Calculated properties

compound, space group, case, method, remark, net spin magnetic moment per cell [μ_B], highest spin magnetic moment among all atomic sites [μ_B]
zinc-blende GaSb, F-43m, "Ta substituting for Ga, 3.7% Ta", MS0, "doubtful: the moment doesn't fit the electron count, so bands are partly filled on this k-mesh", 1.75, 1.026